First-principles data

- ZrMoGaC (space group P3m1, No. 156): MACE-MPA-0 (machine-learned potential) bulk modulus K 126 GPa
- NbRu4Al3 (space group Cmmm, No. 65): PET-MAD-S 1.6 (machine-learned potential) bulk modulus K 201 GPa
- Sr2ZrPdO6 (space group Fm-3m, No. 225): GGA-PBEsol bulk modulus K 170 GPa
- Au4NiCd (space group P4/mmm): MACE-MPA-0 (machine-learned potential) bulk modulus K 117 GPa
- In5AsSb4 (space group I-4, No. 82): r²SCAN bulk modulus K 45 GPa
- SrMnIn3 (space group Pm-3m, No. 221): GGA-PBEsol bulk modulus K 52 GPa
- Li2NbVSe4 (space group P-6m2, No. 187): GGA-PBEsol bulk modulus K 72 GPa
- PtZn7Ag (space group Fmm2, No. 42): MACE-MPA-0 (machine-learned potential) bulk modulus K 89 GPa